Computed values

CrIr$_2$, (001) film, ~8 Å slab cut parallel to the {0001} planes of the hexagonal parent structure by HSEsol → calculated energy band gap 0.00 eV
Ga$_2$SeS (Pmn2$_1$), sheet, layer count 2 by sX-LDA → calculated energy band gap 2.24 eV
Hf$_4$SnS$_{10}$ (C2/m) by HSE06+D3 → calculated energy band gap 1.79 eV
CsRbPdS$_2$(100) surface (Imm2), slab thickness = 11.0 Å by DFT-HSE06 → calculated energy band gap 1.06 eV